Simulation summary

clean tungsten (110) versus OH-terminated amorphous SiO2 (4.1 OH/nm²), initial uptake of methoxo(methyl)bis(methylcyclopentadienyl)hafnium after the inhibitor aniline (100 Pa; a full layer wherever it stays), precursor partial pressure 10 Pa / transition-state theory on rev-vdW-DF2//r2SCAN+rVV10 (no better than guessing on published processes) (remark: this method missed its lab check on sticking probabilities; first steps on ideal surfaces, not a film's selectivity; one patch of a glass that a learned potential made; the reference surface relaxed to a lower form; the slab has a lower form; this approach missed its lab check on selectivity; uptake on W(110) may be too high) / orders of magnitude by which uptake on W(110) is faster than on SiO2 at 150 °C -4.5 / orders of magnitude by which uptake on W(110) is faster than on SiO2 at 250 °C -4.3 / orders of magnitude by which uptake on W(110) is faster than on SiO2 at 350 °C -3.7